Simulation summary

We ran HSE06 on the neutral point defect Br(In) (site 2 of 2) in PbIn₂CaBr₆ (R3, No. 146) (30-atom supercell) (remark: doubtful) and found that its computed widest gap near the Fermi level is 1.828 eV.

We ran HSE06 on the point defect Sr(Ba) in MnBaCO₃F₂ (P6₃/m, No. 176) (1-in-6 replacement) (remark: doubtful: it includes the strain energy of another functional's geometry) and found that its substitution energy is 0.52 eV.